Calculated properties

- Ni7PdFe4 (space group P-1): vdW-DF-cx density of electronic states g(E) within roughly 0.4 eV on either side of the Fermi level 1.017 states/eV per atom, spin polarization near EF -58.74 %, largest single-site spin moment (m_max) 2.758 μB
- Pt14HfMg (space group P4/mmm), neutral platinum vacancy (V(Pt)) (site 1 of 5), 32 atoms per supercell: hybrid DFT (HSE06) density of electronic states g(E) within roughly 0.4 eV on either side of the Fermi level 0.777 states/eV per atom
- ordered Mg0.5Zn0.5La2 (space group P4/mmm), tin dopant on a magnesium site (Sn(Mg)), 1 out of 4: hybrid DFT (HSE06) density of electronic states g(E) within roughly 0.4 eV on either side of the Fermi level 1.039 states/eV per atom
- NiPdPt2Fe6 (space group P4mm): DFT (r2SCAN) density of electronic states g(E) within roughly 0.4 eV on either side of the Fermi level 0.651 states/eV per atom, spin polarization near EF -60.00 %, VRH shear modulus G 52.32 GPa, polycrystalline Young's modulus (Hill) 143.6 GPa, C11 268.4 GPa, C12 138.9 GPa